Calculated properties

La2PtSn (Amm2) by r²SCAN → interband imaginary permittivity ε″ at 0.5 eV 32, interband imaginary permittivity ε″ at 0.75 eV 29, interband imaginary permittivity ε″ at 1 eV 26, interband imaginary permittivity ε″ at 1.25 eV 25, interband imaginary permittivity ε″ at 1.5 eV 26, interband imaginary permittivity ε″ at 2 eV 17
WMo₃Te₂Se₆ (P3m1, #156) by r2SCAN with spin–orbit coupling → r²SCAN bandgap including SOC 0.60 eV
YNiGaAl₃ (Cmcm, #63) by r²SCAN → bare conduction-electron plasma energy Ep 4.38 eV, smallest eigenvalue of the unscreened plasma frequency tensor 2.97 eV, lowest-energy plasmon 15.15 eV, plasmonic figure of merit −ε′/ε″ at 633 nm 0.04, total solar absorptance of an opaque surface 39 %, luminous transmittance of a 10 nm thick film 19 %
NaPF₆·H₂O (Pnna, #52) by r2SCAN shifted to the HSE06 gap → index of refraction along a at a wavelength of 589 nm 1.36, refractive index for 589 nm light polarised parallel to the b-axis 1.34, nc(589 nm) 1.35
SiO2 (Cmce) by HSE → calculated bandgap 7.2 eV; vs experiment: SiO2 (phase not stated): band gap = 9.0 eV (300 K)
HfRh₃Ge₂ (P6₃/mmc, #194) by r²SCAN → magnitude of CQ(Ge) 34.1 MHz, highest NQR transition frequency for Ge 5.69 MHz
BaGe₂F₆ (C2/c, #15) by r²SCAN → Vzz at the Ba nucleus 9.45 ×10²¹ V/m², asymmetry parameter η of the Ba EFG tensor 0.47, magnitude of CQ(Ba) 53.9 MHz, highest NQR transition frequency for Ba 27.9 MHz, Vzz at the Ge nucleus -19.5 ×10²¹ V/m², asymmetry parameter η of the Ge EFG tensor 0.24
Rb₃Sr₂NpO₆ (C2/m, #12) by r²SCAN → n-type DOS effective mass 8.4 mₑ, Nc at room temperature 6.1e+20 cm^-3, energy distance to the next-lowest conduction band with the same spin orientation 0.02 eV, ΔE from CBM to opposite-spin CBM 0.51 eV, mh 26 mₑ, valence-band density-of-states effective mass 10 mₑ
Ca₄ScIn₅ (P4/mmm, #123) by r²SCAN → CIE 1976 lightness 81, CIELAB a* 1, b* coordinate in CIELAB colour space 2, CIELAB chroma 2
RbLiPbCl₆ (P312, #149) by HSE → calculated bandgap 2.9 eV
Zr2Te (C2/m) by r²SCAN → formation energy per atom -0.6 eV/atom
RbK₂AsCl₆ (R3, #146) by r2SCAN+rVV10 → average atomic basin volume of rubidium from Bader analysis 27.4 Å3, average atomic basin volume of potassium from Bader analysis 22.0 Å3, average atomic basin volume of arsenic from Bader analysis 14.1 Å3, average atomic basin volume of chlorine from Bader analysis 35.5 Å3